Calculated properties

[r2SCAN] (110) tetragonal CoRu3V4 surface (P4/mmm), 6.3 Å film (remark: doubtful): N(E) within ~0.2 eV of E_F = 0.972 states/eV per atom, spin polarization P close to the Fermi level = 31.41 %, maximum local spin moment = 1.569 Bohr magnetons
[mBEEF] (001) tetragonal NbZrSb surface (I4/mmm), 7.4 Å film: N(E) within ~0.2 eV of E_F = 0.578 states/eV per atom
[PBEsol] Ga2Rh2Y, (100)-oriented film, about 8 Å thick (on the ordered crystal's own axes), with Ge for the outermost Ga: N(E) within ~0.2 eV of E_F = 0.650 states/eV per atom
[HSE06] PtCo3Rh, (11-20)-oriented film, about 8 Å thick: N(E) within ~0.2 eV of E_F = 0.277 states/eV per atom, spin polarization P close to the Fermi level = 1.88 %, maximum local spin moment = 2.308 Bohr magnetons
[HSEsol] Ba2Au3 (R-3m), (10-11) surface, 12.2 Å film: N(E) within ~0.2 eV of E_F = 0.512 states/eV per atom
[MS-B86bl] CuPtZr4, (100)-oriented film, about 10 Å thick, with Hf for the outermost Zr: N(E) within ~0.2 eV of E_F = 1.057 states/eV per atom
[r²SCAN+SOC] (001) tetragonal Au2VNb2 surface (I4/mmm), 7.6 Å film (remark: doubtful): N(E) within ~0.2 eV of E_F = 0.994 states/eV per atom
[LDA] (110) monoclinic Ge3Se4 surface (C2/m), 14.3 Å film: N(E) within ~0.2 eV of E_F = 0.260 states/eV per atom
[r2SCAN] AuTe2Cl (Cm): N(E) within ~0.2 eV of E_F = 0.042 states/eV per atom
[vdW-DF3-opt1] monoclinic ordered MoSi0.5Ge1.5 (Cm): N(E) within ~0.2 eV of E_F = 0.185 states/eV per atom
[PBEsol] (10-10) D019 Co3Ti surface, 8.7 Å film (remark: doubtful): N(E) within ~0.2 eV of E_F = 1.322 states/eV per atom, spin polarization P close to the Fermi level = -57.60 %
[PBEsol] trigonal CrTl2F6 (P-3m1): N(E) within ~0.2 eV of E_F = 0.774 states/eV per atom, spin polarization P close to the Fermi level = 100 %, arithmetic mean of the Voigt and Reuss shear moduli = 8.39 GPa, polycrystalline Young's modulus (Hill) = 22.94 GPa, c11 = 49.96 GPa, c12 = 29.11 GPa